DFT results

[DFT-HSE06] Ca2ZnNSb in P21/m, -1% biaxial strain in the (100) plane: theoretical band-gap energy = 0.79 eV
[DFT-PBEsol] rhombohedral Pb2CdSnS4 in R-3m (remark: doubtful: the gap is so narrow that the bands may be inverted): harmonic mean of the directional hole effective masses = 0.255 mₑ
[TM] monoclinic Ru6Al4SiGe in C2/m, uniaxial strain ε = +1% along [100]: volume per atom = 13.1 A^3/atom
[DFT (LDA)] tetragonal CoPd4Zn in P4/mmm: magnetization M = 0.45 μB per atom
[r²SCAN+D3(BJ)] C6H2Br2N2O in P212121: harmonic mean of the directional hole effective masses = 5.253 mₑ
[DD-RSH-CAM] Pb2GeI6 in R-3m: theoretical smallest direct gap = 2.723 eV
[DFT-PBEsol] monoclinic V2MoO8 in C2: average electron effective mass = 0.80 mₑ
[DFT-HSE06] tetragonal Sr3NiN2O in P4/mmm, at the lattice parameters of Ba3NiN2O: largest on-site spin moment = 1.271 Bohr magnetons
[AK13] triclinic Nb2O5 in P-1, under 8 GPa: harmonic mean of the directional hole effective masses = 1.279 mₑ
[DFT-r2SCAN] monoclinic Pb7Se6Te in C2/m: theoretical band-gap energy = 0.72 eV
[EAM (force field)] rhombohedral Ta2W4Mo in R-3m, uniaxial strain ε = -2.4% along [0001]: volume per atom = 16.2 A^3/atom
[PET-OMat-S (machine-learned potential)] rhombohedral Be2Zn5S5Se2 in R3m (remark: without LO-TO splitting): highest-frequency Γ mode without LO–TO splitting = 587 cm-1
[DFT-HSE06] rhombohedral GaAl6Sb4As3 in R3m, (0001) plane strained biaxially by -1.5%: strain perpendicular to the (0001) plane = 1.020 %
[DFT-HSE06] LiAlS2 in R-3m: volume per atom = 19.3 A^3/atom
[EAM (force field)] orthorhombic Fe3Co3Pt2 in Fmmm, (010) plane strained biaxially by -0.75%: strain-induced change in total energy = 0.380 meV/atom, mean in-plane stress (negative in compression) = -0.740 GPa
[DFT-r2SCAN] cubic Cs2NiF6 in Fm-3m: harmonic mean of the directional hole effective masses = 4.191 mₑ
[DFT-HSE06] Y2Co5P2 in P4/mmm, +1.5% biaxial strain in the (001) plane: theoretical band-gap energy = 0.00 eV
[HISS] tetragonal VNi in P4/mmm: volume per atom = 11.3 A^3/atom
[DFT-HSE06] tetragonal Hf2TaWCr8 in P-4m2: volume per atom = 13.7 A^3/atom
[MS1] trigonal Ba3FeSn2O9 in P-3m1, under 10 GPa (remark: doubtful: the cell isn't fully relaxed): magnetization M = 0.13 μB per atom
[DFT-r2SCAN] tetragonal Hf2N in I41/amd, at the lattice parameters of Ti2N: theoretical band-gap energy = 0.00 eV
[DFT-r2SCAN] orthorhombic MgCrO3 in Cmcm: magnetization M = 0.40 μB per atom
[DFT-r2SCAN] trigonal LiYbMn2P2 in P-3m1 (remark: not the ground state; doubtful): volume per atom = 13.7 A^3/atom
[PET-OMat-S (machine-learned potential)] W2CoNiAl4 in P4mm: lowest optical-branch frequency at the BZ center (negative for an imaginary mode) = 57.43 cm-1